First-principles data

Crystal, System, Method, Remark, Absolute IR intensity A per cell (E-field perpendicular to the surface) [km/mol]
clean silicon (100) surface with p(2×2) dimer buckling, "band of the Mo-Cl stretch of Cl bonded to Mo (mixed with the motion of the slab's own bonds; one mode per cell) at the reacting site after the step MoO2Cl2 → MoO2Cl* + Cl*, 1.2 nm² cell", r2SCAN+rVV10, "not checked against measurements; this method's intensities are noisy on Si and Ge, and weak ones by twofold or more; the product may have lower forms; less sure, as it couples to atoms that were held", 0.7
OH-terminated amorphous SiO2 (4.1 OH nm⁻²), "band of the skeletal bend at Hf bonded to three N and O (mixed with the skeletal bend at N bonded to two C and Hf; torsion of CH3 bonded to N; one mode per cell) at the reacting site after the step O-H* + Hf(NEtMe)4 → O-Hf(NEtMe)3* + HNEtMe, 1.5 nm² cell", r2SCAN+rVV10, "not checked against measurements; one small patch, and a learned potential made the glass; the product may have lower forms; less sure, as it couples to atoms that were held", 9.0
bare AlN(10-10), "band of the Mo-O stretch of O bonded to Al and Mo (mixed with the Al-O stretch of O bonded to Al and Mo; one mode per cell) at the reacting site after the step MoO2Cl2 → MoO2Cl* + Cl*, 0.9 nm² cell", r2SCAN+rVV10, not checked against measurements; the product may have lower forms, 0.1
hydroxyl-terminated α-Al2O3(0001) (15.3 μ-OH/nm²), "band of the O-H stretch of OH bonded to two Al (one mode per cell) at the reacting site before the step O-H* + O-MoF5* → (O)2MoF4* + HF (earlier: MoF6 binds at O-H and loses F as HF), 1.4 nm² cell", DFT (PBEsol), not checked against measurements, 13
β-Si3N4(0001) with 6.0 NH2 and 6.0 NH per nm², "band of the antisymmetric Si-N stretch of NH bonded to two Si (one mode per cell) at the reacting site before the step N-H* + Hf(NEtMe)4 → N-Hf(NEtMe)3* + HNEtMe, 1.5 nm² cell", r2SCAN+rVV10, "not checked against measurements; less sure, as it couples to atoms that were held", 2.5